Computed values

compound; case; functional; remark; result
amorphous phosphosilicate with a 1:8 phosphorus-to-silicon atom ratio (represented by Si32P4O74); one Ar atom, guest stationary in the most stable position of one cell, its centre 3.26 Å from the nearest atom of the empty glass, nearest guest–host pair Ar–O at 3.27 Å; r2SCAN+rVV10; the glass is a bond-switching model; "Bader charge of Ar 0.00 e; largest displacement of an atom of the glass 0.02 Å; strain energy of the glass 0.00 eV"
low-density non-crystalline InGaZnO4 (mass density 5.53 g/cm³); "Zn atom (bonded to 3 O; 3.21 Å from the defect) at an O vacancy (charge +2; the missing O was bonded to 2 In and 1 Zn; nearest metals Zn at 2.8 Å, In at 2.9 Å, Zn at 3.2 Å, In at 3.3 Å and Ga at 3.6 Å)"; r2SCAN; "not checked against measurements; a learned potential made the glass; without the cell's charged background, about 0.2 eV higher per unit of positive charge; with the core hole its sign may differ"; "initial-state Zn 1s binding-energy shift (relative to its element's mean in the defect-free film) 0.40 eV; initial-state Zn 1s binding-energy shift (relative to the same atom without the defect) 0.04 eV"